Relaxed structures from a DFT study of these cases:
- a 2-atom In cluster on 4H-SiC(0001), with one H on each top Si atom
- a single In adatom on 4H-SiC(0001), with one H on each top Si atom
- a 3-atom In cluster on 4H-SiC(0001), with one H on each top Si atom
- a 4-atom In cluster on 4H-SiC(0001), with one H on each top Si atom

They can include metastable forms and reference structures, such as a clean host or a free molecule. Learned potentials proposed many of the starting structures, and made any amorphous part.

A slab (C48H24In4Si48), relaxed in r2SCAN+rVV10 with the first 36 atoms held:
124
Lattice="10.6518 0 0 -5.3259 9.2248 0 0 0 29.3" pbc="T T F"
H 0 0 2
H 5.326 0 2
H 2.663 1.537 2
H 7.989 1.537 2
H 0 3.075 2
H 5.326 3.075 2
H -2.663 4.612 2
H 2.663 4.612 2
H 0 6.15 2
H 5.326 6.15 2
H -2.663 7.687 2
H 2.663 7.687 2
C 0 0 3.098
C 5.326 0 3.098
C 2.663 1.537 3.098
C 7.989 1.537 3.098
C 0 3.075 3.098
C 5.326 3.075 3.098
C -2.663 4.612 3.098
C 2.663 4.612 3.098
C 0 6.15 3.098
C 5.326 6.15 3.098
C -2.663 7.687 3.098
C 2.663 7.687 3.098
Si 3.551 0 3.729
Si 8.876 0 3.729
Si 0.888 1.537 3.729
Si 6.214 1.537 3.729
Si -1.775 3.075 3.729
Si 3.551 3.075 3.729
Si 0.888 4.612 3.729
Si 6.214 4.612 3.729
Si -1.775 6.15 3.729
Si 3.551 6.15 3.729
Si -4.438 7.687 3.729
Si 0.888 7.687 3.729
C 3.551 0 5.617
C 8.877 0 5.617
C 0.888 1.537 5.617
C 6.214 1.538 5.617
C -1.775 3.075 5.617
C 3.551 3.075 5.617
C 0.888 4.612 5.617
C 6.214 4.612 5.617
C -1.775 6.15 5.617
C 3.551 6.15 5.617
C -4.438 7.687 5.617
C 0.888 7.687 5.617
Si 0 0 6.245
Si 5.326 0 6.245
Si 2.663 1.538 6.246
Si 7.989 1.538 6.245
Si 0 3.075 6.246
Si 5.326 3.075 6.246
Si -2.662 4.612 6.246
Si 2.663 4.612 6.245
Si 0 6.15 6.244
Si 5.326 6.149 6.246
Si -2.663 7.688 6.245
Si 2.664 7.688 6.244
C 0.001 -0.001 8.128
C 5.326 0 8.13
C 2.663 1.538 8.13
C 7.989 1.538 8.128
C 0 3.074 8.129
C 5.326 3.075 8.129
C -2.662 4.612 8.129
C 2.663 4.612 8.13
C 0 6.15 8.128
C 5.327 6.149 8.129
C -2.663 7.688 8.128
C 2.664 7.688 8.128
Si 1.776 0 8.765
Si 7.102 0.001 8.762
Si 4.438 1.539 8.765
Si 9.764 1.536 8.764
Si 1.775 3.074 8.765
Si 7.101 3.075 8.765
Si -0.888 4.611 8.765
Si 4.44 4.613 8.765
Si -3.549 6.15 8.764
Si 1.775 6.151 8.758
Si -0.889 7.688 8.762
Si 4.44 7.687 8.764
C 1.776 0 10.655
C 7.102 0.001 10.656
C 4.438 1.539 10.658
C 9.763 1.534 10.653
C 1.775 3.075 10.659
C 7.101 3.075 10.655
C -0.888 4.61 10.658
C 4.439 4.613 10.659
C -3.547 6.149 10.654
C 1.774 6.152 10.653
C -0.889 7.687 10.656
C 4.441 7.686 10.658
Si 0.002 0.002 11.277
Si 5.326 0.001 11.261
Si 2.662 1.536 11.281
Si 7.991 1.541 11.28
Si -0.003 3.069 11.278
Si 5.328 3.075 11.281
Si 2.662 4.614 11.253
Si 7.986 4.612 11.278
Si -0.003 6.149 11.256
Si 5.332 6.15 11.277
Si -2.666 7.687 11.28
Si 2.666 7.689 11.257
H 0.003 0 12.768
H 2.662 1.539 12.771
H 7.989 1.54 12.768
H -0.007 3.07 12.769
H 5.325 3.077 12.771
H -2.663 4.611 12.768
H 2.65 4.64 12.758
H 0.01 6.178 12.766
H 5.332 6.154 12.769
H -2.663 7.688 12.769
H 2.637 7.695 12.767
H 0.003 9.221 12.765
In -0.216 5.428 15.024
In 3.445 7.418 15.026
In 2.632 4.553 15.076
In 0.612 8.267 15.074

A slab (C48H24In4Si48), relaxed in r2SCAN+rVV10 with the first 36 atoms held:
124
Lattice="10.6518 0 0 -5.3259 9.2248 0 0 0 29.3" pbc="T T F"
H 0 0 2
H 5.326 0 2
H 2.663 1.537 2
H 7.989 1.537 2
H 0 3.075 2
H 5.326 3.075 2
H -2.663 4.612 2
H 2.663 4.612 2
H 0 6.15 2
H 5.326 6.15 2
H -2.663 7.687 2
H 2.663 7.687 2
C 0 0 3.098
C 5.326 0 3.098
C 2.663 1.537 3.098
C 7.989 1.537 3.098
C 0 3.075 3.098
C 5.326 3.075 3.098
C -2.663 4.612 3.098
C 2.663 4.612 3.098
C 0 6.15 3.098
C 5.326 6.15 3.098
C -2.663 7.687 3.098
C 2.663 7.687 3.098
Si 3.551 0 3.729
Si 8.876 0 3.729
Si 0.888 1.537 3.729
Si 6.214 1.537 3.729
Si -1.775 3.075 3.729
Si 3.551 3.075 3.729
Si 0.888 4.612 3.729
Si 6.214 4.612 3.729
Si -1.775 6.15 3.729
Si 3.551 6.15 3.729
Si -4.438 7.687 3.729
Si 0.888 7.687 3.729
C 3.551 0 5.617
C 8.876 0 5.617
C 0.888 1.537 5.617
C 6.214 1.537 5.617
C -1.775 3.075 5.617
C 3.551 3.075 5.617
C 0.888 4.612 5.617
C 6.214 4.612 5.617
C -1.775 6.15 5.617
C 3.551 6.15 5.617
C -4.438 7.687 5.617
C 0.888 7.687 5.617
Si 0 0 6.245
Si 5.326 0 6.246
Si 2.664 1.537 6.245
Si 7.989 1.537 6.246
Si 0 3.075 6.244
Si 5.326 3.075 6.246
Si -2.663 4.612 6.245
Si 2.664 4.612 6.245
Si 5.327 6.15 6.246
Si 0.001 6.15 6.244
Si -2.663 7.687 6.246
Si 2.664 7.687 6.245
C 0 0 8.128
C 5.325 0 8.128
C 2.664 1.538 8.128
C 7.989 1.538 8.129
C 0.001 3.074 8.128
C 5.327 3.075 8.13
C -2.663 4.612 8.13
C 2.664 4.612 8.13
C 5.327 6.15 8.129
C 0 6.151 8.128
C -2.663 7.688 8.13
C 2.664 7.687 8.128
Si 1.775 0.001 8.764
Si 4.439 1.538 8.766
Si 9.764 1.536 8.764
Si 1.777 3.074 8.762
Si 7.101 3.074 8.765
Si -0.886 4.613 8.758
Si 4.44 4.612 8.765
Si -3.551 6.151 8.765
Si 1.776 6.151 8.762
Si -0.888 7.689 8.764
Si 4.439 7.687 8.765
Si 1.774 9.224 8.763
C 1.774 0.003 10.654
C 4.439 1.538 10.656
C 9.762 1.536 10.658
C 1.777 3.074 10.656
C 7.102 3.074 10.659
C -0.884 4.613 10.653
C 4.44 4.612 10.658
C -3.55 6.151 10.66
C 1.776 6.151 10.657
C -0.889 7.689 10.658
C 4.438 7.687 10.654
C 1.773 9.222 10.652
Si 5.327 0.003 11.278
Si 2.665 1.535 11.28
Si 7.986 1.531 11.277
Si 0 3.072 11.254
Si 5.325 3.074 11.281
Si -2.66 4.612 11.252
Si 2.664 4.613 11.261
Si 0 6.153 11.257
Si 5.325 6.152 11.281
Si -2.665 7.693 11.277
Si 2.665 7.691 11.278
Si -5.325 9.222 11.276
H 5.327 0.001 12.768
H 10.651 -0.001 12.766
H 2.661 1.542 12.769
H 7.987 1.528 12.768
H 0.019 3.101 12.765
H 5.329 3.075 12.771
H -2.629 4.617 12.76
H 2.658 4.612 12.764
H 0.018 6.133 12.769
H 5.326 6.151 12.771
H -2.661 7.696 12.769
H 2.666 7.692 12.767
In -0.498 2.491 15.004
In -0.692 6.653 15.031
In 7.931 4.474 15.056
In 1.498 4.669 15.076

A slab (C48H24In4Si48, net moment 2 μB), relaxed in r2SCAN+rVV10 with the first 36 atoms held:
124
Lattice="10.6518 0 0 -5.3259 9.2248 0 0 0 29.3" pbc="T T F"
H 0 0 2
H 5.326 0 2
H 2.663 1.537 2
H 7.989 1.537 2
H 0 3.075 2
H 5.326 3.075 2
H -2.663 4.612 2
H 2.663 4.612 2
H 0 6.15 2
H 5.326 6.15 2
H -2.663 7.687 2
H 2.663 7.687 2
C 0 0 3.098
C 5.326 0 3.098
C 2.663 1.537 3.098
C 7.989 1.537 3.098
C 0 3.075 3.098
C 5.326 3.075 3.098
C -2.663 4.612 3.098
C 2.663 4.612 3.098
C 0 6.15 3.098
C 5.326 6.15 3.098
C -2.663 7.687 3.098
C 2.663 7.687 3.098
Si 3.551 0 3.729
Si 8.876 0 3.729
Si 0.888 1.537 3.729
Si 6.214 1.537 3.729
Si -1.775 3.075 3.729
Si 3.551 3.075 3.729
Si 0.888 4.612 3.729
Si 6.214 4.612 3.729
Si -1.775 6.15 3.729
Si 3.551 6.15 3.729
Si -4.438 7.687 3.729
Si 0.888 7.687 3.729
C 3.551 0.001 5.617
C 8.877 0 5.617
C 0.888 1.538 5.617
C 6.214 1.537 5.617
C -1.775 3.075 5.616
C 3.552 3.075 5.617
C 0.888 4.612 5.617
C 6.214 4.612 5.617
C 3.551 6.15 5.617
C -1.776 6.15 5.617
C -4.438 7.688 5.617
C 0.888 7.687 5.617
Si 0 0.001 6.244
Si 5.326 -0.001 6.245
Si 2.664 1.538 6.245
Si 7.989 1.538 6.245
Si 0 3.075 6.245
Si 5.327 3.074 6.245
Si -2.662 4.612 6.244
Si 2.663 4.612 6.244
Si 0 6.149 6.245
Si 5.327 6.15 6.244
Si -2.663 7.688 6.244
Si 2.663 7.687 6.244
C 0 0 8.128
C 5.326 -0.001 8.128
C 2.664 1.538 8.128
C 7.989 1.537 8.128
C 0 3.075 8.128
C 5.327 3.074 8.129
C -2.663 4.612 8.128
C 2.664 4.612 8.128
C 0 6.15 8.128
C 5.327 6.15 8.127
C -2.663 7.688 8.128
C 2.663 7.687 8.128
Si 1.776 0.001 8.762
Si 7.101 0 8.761
Si -0.887 1.538 8.762
Si 4.439 1.537 8.762
Si 1.775 3.075 8.761
Si 7.103 3.074 8.762
Si -0.888 4.612 8.762
Si 4.439 4.612 8.76
Si -3.549 6.15 8.759
Si 1.775 6.149 8.76
Si -0.888 7.687 8.762
Si 4.439 7.687 8.76
C -3.549 6.15 10.649
C 7.1 0 10.653
C 4.438 1.537 10.655
C 9.764 1.536 10.655
C 1.776 3.073 10.653
C 7.102 3.075 10.655
C -0.887 4.612 10.655
C 4.439 4.612 10.653
C 1.776 6.149 10.652
C -0.887 7.687 10.655
C 4.438 7.687 10.653
C -3.551 9.223 10.655
Si 5.326 0 11.271
Si 2.663 1.536 11.271
Si 7.989 1.536 11.271
Si 0.001 3.074 11.27
Si 5.326 3.075 11.269
Si -2.663 4.613 11.269
Si 2.663 4.611 11.265
Si 0.001 6.149 11.271
Si 5.33 6.15 11.266
Si -2.663 7.686 11.27
Si 2.662 7.687 11.265
Si 5.325 9.224 11.27
H 5.329 0.001 12.761
H 2.663 1.54 12.762
H 7.989 1.534 12.761
H 0.003 3.073 12.76
H 5.324 3.079 12.761
H 2.661 4.611 12.759
H 7.985 4.616 12.759
H 0.006 6.149 12.761
H 5.336 6.149 12.756
H -2.668 7.682 12.76
H 2.659 7.688 12.758
H 5.322 9.22 12.762
In 4.112 4.683 15.519
In 3.986 7.636 15.518
In 3.443 4.636 18.309
In 3.311 7.603 18.307

A slab (C48H24In4Si48), relaxed in PBEsol with the first 36 atoms held:
124
Lattice="10.6518 0 0 -5.3259 9.2248 0 0 0 29.3" pbc="T T F"
H 0 0 2
H 5.326 0 2
H 2.663 1.537 2
H 7.989 1.537 2
H 0 3.075 2
H 5.326 3.075 2
H -2.663 4.612 2
H 2.663 4.612 2
H 0 6.15 2
H 5.326 6.15 2
H -2.663 7.687 2
H 2.663 7.687 2
C 0 0 3.098
C 5.326 0 3.098
C 2.663 1.537 3.098
C 7.989 1.537 3.098
C 0 3.075 3.098
C 5.326 3.075 3.098
C -2.663 4.612 3.098
C 2.663 4.612 3.098
C 0 6.15 3.098
C 5.326 6.15 3.098
C -2.663 7.687 3.098
C 2.663 7.687 3.098
Si 3.551 0 3.729
Si 8.876 0 3.729
Si 0.888 1.537 3.729
Si 6.214 1.537 3.729
Si -1.775 3.075 3.729
Si 3.551 3.075 3.729
Si 0.888 4.612 3.729
Si 6.214 4.612 3.729
Si -1.775 6.15 3.729
Si 3.551 6.15 3.729
Si -4.438 7.687 3.729
Si 0.888 7.687 3.729
C 3.551 0 5.618
C 8.877 0 5.617
C 0.888 1.537 5.618
C 6.213 1.538 5.618
C -1.775 3.075 5.618
C 3.551 3.075 5.618
C 0.888 4.612 5.617
C 6.214 4.612 5.618
C -1.775 6.15 5.617
C 3.551 6.15 5.617
C -4.438 7.687 5.618
C 0.888 7.688 5.617
Si 0 0 6.247
Si 5.326 0 6.247
Si 2.663 1.538 6.248
Si 7.989 1.538 6.247
Si 0.001 3.075 6.247
Si 5.326 3.075 6.248
Si -2.663 4.612 6.247
Si 2.663 4.612 6.246
Si 0 6.15 6.245
Si 5.326 6.149 6.247
Si -2.663 7.688 6.247
Si 2.663 7.688 6.245
C 0.001 -0.001 8.132
C 5.326 0 8.133
C 2.663 1.538 8.134
C 7.989 1.538 8.132
C 0 3.074 8.133
C 5.326 3.075 8.134
C -2.662 4.612 8.132
C 2.663 4.612 8.132
C -0.001 6.15 8.13
C 5.327 6.149 8.133
C -2.663 7.688 8.132
C 2.664 7.688 8.13
Si 1.775 0 8.769
Si 7.102 0.001 8.765
Si 4.438 1.538 8.769
Si 9.764 1.535 8.767
Si 1.775 3.074 8.768
Si 7.102 3.075 8.769
Si -0.888 4.611 8.767
Si 4.44 4.613 8.768
Si -3.548 6.149 8.768
Si 1.775 6.151 8.758
Si -0.889 7.687 8.765
Si 4.44 7.687 8.767
C 1.776 -0.001 10.66
C 7.102 0 10.661
C 4.437 1.54 10.665
C 9.763 1.532 10.658
C 1.774 3.074 10.665
C 7.101 3.073 10.66
C -0.887 4.609 10.663
C 4.44 4.613 10.664
C -3.546 6.148 10.659
C 1.774 6.152 10.653
C -0.888 7.687 10.661
C 4.441 7.685 10.662
Si 0.002 0 11.283
Si 5.326 0 11.265
Si 2.661 1.535 11.286
Si 7.991 1.539 11.284
Si -0.004 3.068 11.282
Si 5.329 3.076 11.286
Si 2.661 4.616 11.253
Si 7.988 4.61 11.283
Si 0 6.147 11.258
Si 5.333 6.15 11.281
Si -2.665 7.686 11.284
Si 2.666 7.686 11.258
H 2.657 1.546 12.79
H 7.987 1.535 12.786
H -0.008 3.082 12.791
H 5.322 3.084 12.79
H -2.655 4.609 12.788
H 2.636 4.672 12.778
H 0.023 6.203 12.794
H 5.321 6.162 12.791
H -2.658 7.688 12.787
H 2.613 7.696 12.795
H 0.011 9.209 12.792
H 5.325 9.218 12.787
In -0.103 5.236 14.89
In 3.534 7.224 14.889
In 0.713 8.065 14.907
In 2.736 4.364 14.975

A slab (C48H24In4Si48), relaxed in rev-vdW-DF2 with the first 36 atoms held:
124
Lattice="10.6518 0 0 -5.3259 9.2248 0 0 0 29.3" pbc="T T F"
H 0 0 2
H 5.326 0 2
H 2.663 1.537 2
H 7.989 1.537 2
H 0 3.075 2
H 5.326 3.075 2
H -2.663 4.612 2
H 2.663 4.612 2
H 0 6.15 2
H 5.326 6.15 2
H -2.663 7.687 2
H 2.663 7.687 2
C 0 0 3.098
C 5.326 0 3.098
C 2.663 1.537 3.098
C 7.989 1.537 3.098
C 0 3.075 3.098
C 5.326 3.075 3.098
C -2.663 4.612 3.098
C 2.663 4.612 3.098
C 0 6.15 3.098
C 5.326 6.15 3.098
C -2.663 7.687 3.098
C 2.663 7.687 3.098
Si 3.551 0 3.729
Si 8.876 0 3.729
Si 0.888 1.537 3.729
Si 6.214 1.537 3.729
Si -1.775 3.075 3.729
Si 3.551 3.075 3.729
Si 0.888 4.612 3.729
Si 6.214 4.612 3.729
Si -1.775 6.15 3.729
Si 3.551 6.15 3.729
Si -4.438 7.687 3.729
Si 0.888 7.687 3.729
C 3.551 0 5.624
C 8.877 0 5.624
C 0.888 1.537 5.624
C 6.214 1.538 5.624
C -1.775 3.075 5.624
C 3.551 3.075 5.624
C 0.888 4.612 5.624
C 6.214 4.612 5.624
C -1.775 6.15 5.624
C 3.551 6.15 5.624
C -4.438 7.687 5.624
C 0.888 7.687 5.624
Si 0 0 6.26
Si 5.326 0 6.26
Si 2.663 1.538 6.26
Si 7.989 1.538 6.26
Si 0 3.075 6.26
Si 5.326 3.075 6.26
Si -2.663 4.612 6.26
Si 2.663 4.612 6.26
Si 0 6.15 6.259
Si 5.326 6.149 6.26
Si -2.663 7.688 6.26
Si 2.663 7.688 6.259
C 0 -0.001 8.15
C 7.989 1.538 8.149
C -2.662 4.612 8.15
C -2.663 7.688 8.149
C 5.326 0.001 8.151
C 2.663 1.538 8.15
C 0 3.075 8.151
C 5.326 3.075 8.15
C 2.663 4.612 8.151
C -0.001 6.15 8.15
C 5.327 6.149 8.151
C 2.663 7.688 8.15
Si 1.776 0 8.792
Si 7.102 0.001 8.789
Si 4.438 1.539 8.792
Si 9.764 1.536 8.79
Si 1.775 3.074 8.792
Si 7.101 3.075 8.792
Si -0.888 4.611 8.792
Si 4.44 4.612 8.791
Si -3.549 6.15 8.791
Si 1.775 6.15 8.785
Si -0.889 7.688 8.79
Si 4.44 7.687 8.791
C 1.776 0 10.688
C 7.102 0.001 10.692
C 4.438 1.539 10.692
C 9.763 1.534 10.686
C 1.774 3.074 10.694
C 7.101 3.075 10.688
C -0.888 4.61 10.694
C 4.44 4.612 10.694
C -3.547 6.149 10.687
C 1.774 6.152 10.688
C -0.889 7.687 10.692
C 4.441 7.687 10.693
Si 0.002 0.002 11.318
Si 5.326 0.001 11.304
Si 2.662 1.535 11.321
Si 7.991 1.541 11.32
Si -0.003 3.068 11.318
Si 5.329 3.074 11.322
Si 2.662 4.614 11.296
Si 7.986 4.611 11.318
Si -0.002 6.148 11.3
Si 5.332 6.15 11.317
Si -2.666 7.687 11.32
Si 2.665 7.688 11.301
H 0.004 0.002 12.818
H 5.327 -0.001 12.817
H 2.66 1.536 12.822
H 7.99 1.542 12.819
H -0.008 3.068 12.82
H 5.328 3.077 12.822
H 2.648 4.644 12.812
H 7.985 4.611 12.818
H 0.013 6.179 12.821
H 5.334 6.154 12.819
H -2.666 7.688 12.819
H 2.634 7.693 12.822
In -0.217 5.344 15.103
In 3.51 7.391 15.105
In 2.692 4.464 15.158
In 0.616 8.244 15.158

A slab (C48H24In4Si48, net moment 2 μB), relaxed in PBEsol with the first 36 atoms held:
124
Lattice="10.6518 0 0 -5.3259 9.2248 0 0 0 29.3" pbc="T T F"
H 0 0 2
H 5.326 0 2
H 2.663 1.537 2
H 7.989 1.537 2
H 0 3.075 2
H 5.326 3.075 2
H -2.663 4.612 2
H 2.663 4.612 2
H 0 6.15 2
H 5.326 6.15 2
H -2.663 7.687 2
H 2.663 7.687 2
C 0 0 3.098
C 5.326 0 3.098
C 2.663 1.537 3.098
C 7.989 1.537 3.098
C 0 3.075 3.098
C 5.326 3.075 3.098
C -2.663 4.612 3.098
C 2.663 4.612 3.098
C 0 6.15 3.098
C 5.326 6.15 3.098
C -2.663 7.687 3.098
C 2.663 7.687 3.098
Si 3.551 0 3.729
Si 8.876 0 3.729
Si 0.888 1.537 3.729
Si 6.214 1.537 3.729
Si -1.775 3.075 3.729
Si 3.551 3.075 3.729
Si 0.888 4.612 3.729
Si 6.214 4.612 3.729
Si -1.775 6.15 3.729
Si 3.551 6.15 3.729
Si -4.438 7.687 3.729
Si 0.888 7.687 3.729
C 3.551 -0.001 5.617
C 8.877 0 5.617
C 0.888 1.537 5.617
C 6.214 1.538 5.617
C -1.775 3.075 5.617
C 3.55 3.075 5.617
C 0.888 4.612 5.617
C 6.214 4.612 5.617
C -1.775 6.149 5.617
C 3.55 6.15 5.617
C -4.438 7.686 5.617
C 0.888 7.687 5.617
Si 5.326 0 6.248
Si 2.663 1.537 6.247
Si 7.989 1.537 6.247
Si 0.001 3.074 6.248
Si 5.326 3.075 6.247
Si -2.663 4.612 6.247
Si 2.663 4.612 6.247
Si 0.001 6.15 6.247
Si 5.326 6.149 6.247
Si -2.662 7.687 6.247
Si 2.663 7.687 6.247
Si -5.325 9.224 6.248
C 0.001 0 8.132
C 5.326 0 8.132
C 2.663 1.536 8.132
C 7.99 1.538 8.132
C 0 3.074 8.132
C 5.326 3.075 8.132
C -2.662 4.611 8.131
C 2.662 4.612 8.132
C 0.001 6.149 8.132
C 5.326 6.149 8.132
C -2.662 7.687 8.131
C 2.663 7.688 8.132
Si 7.102 0.001 8.767
Si -0.887 1.537 8.769
Si 4.438 1.537 8.768
Si 1.776 3.074 8.768
Si 7.101 3.075 8.768
Si -0.887 4.612 8.768
Si 4.438 4.612 8.768
Si -3.549 6.149 8.766
Si 1.776 6.15 8.768
Si -0.887 7.687 8.768
Si 4.439 7.687 8.767
Si -3.55 9.223 8.768
C 1.776 0 10.662
C 7.102 0 10.66
C -0.886 1.537 10.662
C 4.439 1.538 10.662
C 1.775 3.075 10.66
C 7.101 3.075 10.662
C -0.888 4.612 10.661
C 4.438 4.612 10.66
C -3.548 6.149 10.656
C 1.775 6.15 10.661
C -0.887 7.688 10.661
C 4.439 7.687 10.66
Si 0 -0.001 11.278
Si 5.327 0 11.278
Si 2.663 1.538 11.279
Si 7.99 1.537 11.279
Si 0 3.075 11.28
Si 5.326 3.076 11.278
Si -2.663 4.613 11.278
Si 2.663 4.612 11.276
Si 0 6.149 11.279
Si 5.33 6.149 11.277
Si -2.663 7.686 11.277
Si 2.663 7.687 11.275
H 5.329 0 12.782
H 2.664 1.541 12.782
H 7.99 1.533 12.783
H 0.002 3.075 12.783
H 5.319 3.082 12.785
H -2.666 4.616 12.782
H 2.667 4.612 12.784
H 5.327 6.15 12.783
H 0.002 6.15 12.782
H -2.665 7.684 12.78
H 2.667 7.688 12.783
H 5.32 9.218 12.784
In 4.095 4.686 15.491
In 3.976 7.633 15.493
In 3.406 4.641 18.277
In 3.282 7.599 18.279

A slab (C48H24In4Si48, net moment 2 μB), relaxed in rev-vdW-DF2 with the first 36 atoms held:
124
Lattice="10.6518 0 0 -5.3259 9.2248 0 0 0 29.3" pbc="T T F"
H 0 0 2
H 5.326 0 2
H 2.663 1.537 2
H 7.989 1.537 2
H 0 3.075 2
H 5.326 3.075 2
H -2.663 4.612 2
H 2.663 4.612 2
H 0 6.15 2
H 5.326 6.15 2
H -2.663 7.687 2
H 2.663 7.687 2
C 0 0 3.098
C 5.326 0 3.098
C 2.663 1.537 3.098
C 7.989 1.537 3.098
C 0 3.075 3.098
C 5.326 3.075 3.098
C -2.663 4.612 3.098
C 2.663 4.612 3.098
C 0 6.15 3.098
C 5.326 6.15 3.098
C -2.663 7.687 3.098
C 2.663 7.687 3.098
Si 3.551 0 3.729
Si 8.876 0 3.729
Si 0.888 1.537 3.729
Si 6.214 1.537 3.729
Si -1.775 3.075 3.729
Si 3.551 3.075 3.729
Si 0.888 4.612 3.729
Si 6.214 4.612 3.729
Si -1.775 6.15 3.729
Si 3.551 6.15 3.729
Si -4.438 7.687 3.729
Si 0.888 7.687 3.729
C 3.551 0.001 5.624
C 8.877 -0.001 5.624
C 0.888 1.538 5.624
C 6.214 1.536 5.625
C -1.775 3.075 5.624
C 3.552 3.075 5.624
C 0.888 4.613 5.624
C 6.214 4.612 5.624
C 3.552 6.149 5.625
C -1.776 6.15 5.624
C -4.438 7.688 5.625
C 0.888 7.686 5.625
Si 0 0.001 6.259
Si 5.326 -0.001 6.259
Si 2.664 1.538 6.259
Si 7.99 1.537 6.259
Si 0 3.075 6.259
Si 5.327 3.074 6.26
Si -2.662 4.612 6.259
Si 2.663 4.612 6.259
Si -0.001 6.149 6.259
Si 5.327 6.15 6.259
Si -2.663 7.688 6.259
Si 2.663 7.687 6.259
C 5.326 -0.001 8.15
C 2.664 1.538 8.15
C 0.001 3.075 8.15
C -2.663 4.612 8.149
C 2.665 4.612 8.15
C 0 6.15 8.15
C 5.327 6.15 8.15
C -2.663 7.689 8.149
C 2.663 7.686 8.15
C 0 0 8.15
C 7.989 1.536 8.15
C 5.327 3.074 8.15
Si 1.776 0.001 8.79
Si 7.101 -0.001 8.789
Si -0.887 1.538 8.79
Si 4.439 1.537 8.79
Si 1.775 3.075 8.789
Si 7.103 3.074 8.79
Si -0.887 4.612 8.79
Si 4.44 4.612 8.79
Si 1.775 6.149 8.788
Si -3.548 6.15 8.788
Si -0.888 7.687 8.79
Si 4.439 7.688 8.79
C 1.775 -0.001 10.69
C 7.101 0.001 10.688
C -0.888 1.537 10.69
C 4.439 1.537 10.691
C 1.777 3.074 10.688
C 7.102 3.076 10.69
C -0.886 4.612 10.691
C 4.44 4.613 10.689
C 1.776 6.15 10.688
C -3.548 6.151 10.685
C -0.887 7.687 10.691
C 4.438 7.687 10.689
Si 0 0 11.313
Si 5.326 0 11.315
Si 2.664 1.536 11.315
Si 7.989 1.537 11.314
Si 0.001 3.074 11.312
Si 5.327 3.075 11.313
Si -2.662 4.614 11.312
Si 2.663 4.612 11.309
Si 0.001 6.15 11.314
Si 5.33 6.15 11.312
Si -2.663 7.687 11.314
Si 2.662 7.688 11.31
H 5.33 0.001 12.816
H 2.662 1.538 12.816
H 7.987 1.536 12.815
H 0.004 3.074 12.814
H 5.326 3.077 12.815
H 2.659 4.611 12.813
H 7.985 4.616 12.813
H 0.007 6.149 12.815
H 5.336 6.15 12.812
H -2.667 7.683 12.815
H 2.658 7.688 12.814
H 5.325 9.223 12.816
In 4.078 4.659 15.605
In 3.973 7.678 15.616
In 3.19 4.611 18.401
In 3.083 7.642 18.411
